| crystal | space group | system | theory | remark | result | observed |
|---|---|---|---|---|---|---|
| Cu2Al | I41/amd | (001) surface, 22.2 Å film | PBEsol | - | density of states within about 0.2 eV of the Fermi energy 0.290 states/eV per atom | - |
| SrCaZn2As3 | P-1 | neutral Ca-on-Sr antisite, 28-atom cell, from the pure elements | optB86b-vdW | doubtful: it includes the strain energy of another functional's geometry | E_f 0.18 eV | - |
| cotunnite-type MnF2 | Pnma | neutral Mn vacancy, 24-atom cell | RS-DDH | not the ground state; doubtful | calculated maximum bandgap in the neighbourhood of the Fermi energy 3.386 eV | undoped MnF2 (phase not stated): band gap = 9.9 eV (polymorph uncertain) |
| Cd2 Mg2 S2 Se1 Te1 | Pm, no. 6 | - | r2SCAN | - | electron effective mass 0.20 m_e | - |
| Ti3NbRu4 | P4/mmm | (110) surface, 8.7 Å film | r2SCAN | - | average nearest-neighbour interatomic distance 2.587 angstrom; film thickness measured between the outermost atomic centers 6.865 angstrom; minimum interatomic distance 2.486 angstrom | - |
| tantalum digermanide (TaGe₂) | P3₂12, no. 153 | Si replacing Ge, 1 out of 18 | r2SCAN+SOC | - | density of states within about 0.4 eV of the Fermi energy 0.298 states/eV per atom | - |
| Cs2Ga2As2O | - | (110) film, about 8 Å thick (on the ordered crystal's own axes), with Rb for the outermost Cs | LDA | - | calculated smallest direct gap 1.181 eV | - |
| Al1 Fe5 V4 | P4/mmm, no. 123 | (110) slab, film thickness 8.0 Å | MACE-MPA-0 (machine-learned potential) | - | surface energy per unit area 2.30 J/m² | - |
| Eu1 Ge3 Ni1 | I4mm, no. 107 | neutral Ni vacancy, 25-atom supercell, elemental reference states | PBEsol | - | E_f 1.62 eV | - |
| Pb5 S1 Se2 Te2 | I4mm, no. 107 | (100) slab, film thickness 9.3 Å | HISS | - | calculated smallest direct gap 1.265 eV | - |
| Ir8 Nb1 | I4/mmm, no. 139 | neutral Nb-on-Ir antisite (next to 11 Ir and 1 Nb), calculated in a cell of 27 atoms | r2SCAN | - | density of states within about 0.4 eV of the Fermi energy 0.864 states/eV per atom | - |
| Cu1 Hf1 Pd1 | - | (110)-oriented slab, about 7 Å thick, with zinc in place of the outermost copper | PBEsol | - | density of states within about 0.2 eV of the Fermi energy 0.633 states/eV per atom | - |
| Ag1 Mg2 Ni1 | Fm-3m, no. 225 | neutral Ni vacancy, calculated in a cell of 32 atoms | PBEsol | - | density of states within about 0.4 eV of the Fermi energy 0.418 states/eV per atom | - |
| Ag3 Al3 Co2 | Cm, no. 8 | (010) slab, film thickness 4.3 Å | PBEsol | - | total magnetic moment per atom 0.31 μ_B/atom | - |
| In2AlAs2Sb | P1 | neutral In vacancy (site 2 of 4), 24-atom cell | r2SCAN | - | avg. 1NN radial relaxation around the defect (+ outward, − inward) -0.243 angstrom; largest displacement of a host atom 0.597 angstrom | - |
| InAl2As3 | Cc | (010) surface, 6.2 Å film | HSE03 | - | IP 5.52 eV | - |